Calculated properties

Within LDA + Kubo-Greenwood on PBEsol geometries, Si randomly substituted for Ni in Ni₂Si in Pnma (12.0 per 100 lattice sites, or 18% of the Ni sites, atoms at rest, averaged over directions) (remark: not checked against measurements; many defects may have changed form on relaxing; a cell changed shape, which a film might not allow) is found to have an electrical resistivity in the T → 0 limit of 87.0 μΩ-cm and a concentration-normalised residual resistivity of the defects of 7.3 μΩ cm per % of sites.